Crystal; System; Functional; Remark; Result
Pt6 cluster on Rh(111); most stable configuration found, no reaction with the surface; RPBE; "the same calculation in r2SCAN+rVV10 missed its lab check; a larger cell may hold a lower, longer shape"; "binding energy per atom against isolated adatoms (positive if bound) 0.50 eV; energy to detach one atom as an isolated adatom 1.00 eV; energy per atom relative to the bulk metal 0.28 eV; binding energy per atom against free atoms (positive if bound) 4.55 eV; energy to split into adsorbed clusters of 4 and 2 atoms 1.40 eV; energy to split into adsorbed clusters of 3 and 3 atoms 0.95 eV"
6-atom Fe cluster on the bare MgO(100) surface; most stable configuration found, no reaction with the surface; HSE06+D3(BJ)//r²SCAN+rVV10; the same calculation in r2SCAN+rVV10 missed its lab check; "binding energy per atom against isolated adatoms (positive if bound) 0.61 eV; binding energy per atom against free atoms (positive if bound) 2.05 eV"
a 4-atom Mn cluster on bare TiC(100); lowest form found, unreacted with the surface; r²SCAN+rVV10; this method missed its lab check; "binding energy per atom against isolated adatoms (positive if bound) 0.80 eV; energy to detach one atom as an isolated adatom 1.19 eV; binding energy per atom against free atoms (positive if bound) 2.77 eV; energy to split into adsorbed clusters of 2 and 2 atoms 1.19 eV"
Mn_6 on the Ru(0001) surface with θ_H = 1 ML in fcc hollows; most stable configuration found, no reaction with the surface; DFT-PBEsol; "the same calculation in r2SCAN+rVV10 missed its lab check; a larger cell may hold a lower, longer shape; rests on an intact structure that is metastable against reacting with the surface"; "binding energy per atom against isolated adatoms (positive if bound) 0.51 eV; energy to detach one atom as an isolated adatom 0.58 eV; binding energy per atom against free atoms (positive if bound) 3.54 eV; energy to split into adsorbed clusters of 4 and 2 atoms 0.91 eV; energy to split into adsorbed clusters of 3 and 3 atoms 0.69 eV"
4-atom Sb cluster on TiN(111) terminated by a complete NH layer at the positions of the next N layer; most stable configuration found, no reaction with the surface; r²SCAN+rVV10; "this method missed its lab check; the intact adatom is only metastable; an idealized termination"; "binding energy per atom against isolated adatoms (positive if bound) 1.88 eV; energy to detach one atom as an isolated adatom 2.89 eV"
a 4-atom Mg cluster on α-cristobalite SiO2(101) with 2.4 OSiMe3 and 2.4 OH per nm²; lowest form found, unreacted with the surface; DFT-PBEsol; "the same calculation in r2SCAN+rVV10 missed its lab check; an atom lies within the surface; includes the cost of raising sunken adatoms to the surface; a cluster changed between flat and heaped in this method; the flat form isn't level"; binding energy per atom against isolated adatoms (positive if bound) 0.38 eV
Au cluster with 2 atoms on H-covered Si(111), at one H per top Si atom; minimum-energy geometry found, adsorbate–surface reaction allowed; DFT-PBEsol; "the same calculation in r2SCAN+rVV10 missed its lab check; it reacts with the surface, and a lower structure may well be missing"; binding energy per atom against isolated adatoms (positive if bound) 0.95 eV
Mg2 cluster on Mo(110); most stable configuration found, no reaction with the surface; RPBE; the same calculation in r2SCAN+rVV10 missed its lab check; "binding energy per atom against isolated adatoms (positive if bound) 0.05 eV; energy to detach one atom as an isolated adatom 0.09 eV; energy per atom relative to the bulk metal -0.41 eV; binding energy per atom against free atoms (positive if bound) 1.74 eV"
Re_5 cluster on a 1T-PtSe2 monolayer; most stable configuration found, no reaction with the surface; DFT-PBEsol; "the same calculation in r2SCAN+rVV10 missed its lab check; rests on an intact structure that is metastable against reacting with the surface"; "binding energy per atom against isolated adatoms (positive if bound) 2.53 eV; energy per atom relative to the bulk metal 3.25 eV; binding energy per atom against free atoms (positive if bound) 5.54 eV; energy to split into adsorbed clusters of 3 and 2 atoms 5.02 eV"
In5 cluster on Ir(111); most stable configuration found, no reaction with the surface; RPBE; the same calculation in r2SCAN+rVV10 missed its lab check; "binding energy per atom against isolated adatoms (positive if bound) -0.02 eV; binding energy per atom against free atoms (positive if bound) 2.80 eV; energy to split into adsorbed clusters of 3 and 2 atoms -0.06 eV"
a 2-atom W cluster on bare monoclinic ZrO2(-111); lowest form found, unreacted with the surface; DFT-PBEsol; "the same calculation in r2SCAN+rVV10 missed its lab check; rests on an intact structure that is metastable against reacting with the surface"; "binding energy per atom against isolated adatoms (positive if bound) 1.46 eV; energy to detach one atom as an isolated adatom 2.93 eV; energy per atom relative to the bulk metal 4.29 eV; binding energy per atom against free atoms (positive if bound) 4.86 eV"
a 6-atom W cluster on bare hexagonal La2O3(0001); lowest form found, unreacted with the surface; HSE06+D3(BJ)//r²SCAN+rVV10; "the same calculation in r2SCAN+rVV10 missed its lab check; rests on an intact structure that is metastable against reacting with the surface"; "binding energy per atom against isolated adatoms (positive if bound) 3.03 eV; binding energy per atom against free atoms (positive if bound) 5.24 eV; energy to split into adsorbed clusters of 4 and 2 atoms 4.68 eV"